Simulation summary

[r²SCAN+rVV10//rev-vdW-DF2] gaseous CuC7H12N3 in the saturated vapor over solid Cu2(C7H12N3)2 (C7H12N3 has SMILES C1CN=C2[N-]CCCN2C1), molecular solid crystallizing in P21/c, primitive cell containing 2 formula units (remark: the same calculation in rev-vdW-DF2 missed its lab check on differences between like compounds; melting and decomposition are ignored): mole fraction at T(P_vap = 1 Torr) = 2.7e-13
[rev-vdW-DF2] gaseous Ga2(C6H14NO)2(Me)4 in the saturated vapor over solid Ga2(C6H14NO)2(Me)4 (C6H14NO has SMILES CC(C)N([O-])C(C)C), molecular crystal (hypothetical), prototype: Al analogue, space group: P-1, f.u. per primitive cell: 1 (remark: this method missed its lab check on differences between like compounds; melting and decomposition are ignored; this method overstates metal-organics' vapor pressures, on average over tenfold; this functional's sublimation energies depend on the pseudopotentials): mole fraction at T(P_vap = 1 Torr) = 0.42
[r²SCAN+rVV10//rev-vdW-DF2] gaseous HgI2 in the saturated vapor over solid HgI2, layered structure, space group P42/nmc, 8 formula units per primitive cell (remark: the same calculation in rev-vdW-DF2 missed its lab check on differences between like compounds; melting and decomposition are ignored): mole fraction at T(P_vap = 1 Torr) = 1
[rev-vdW-DF2] gaseous Al2(NHtBu)2(NMe2)4 in the saturated vapor over solid Al2(NHtBu)2(NMe2)4, molecular crystal, space group P21/c, 2 formula units per primitive cell (remark: this method missed its lab check on differences between like compounds; melting and decomposition are ignored; this method overstates metal-organics' vapor pressures, on average over tenfold; this functional's sublimation energies depend on the pseudopotentials): mole fraction at T(P_vap = 1 Torr) = 1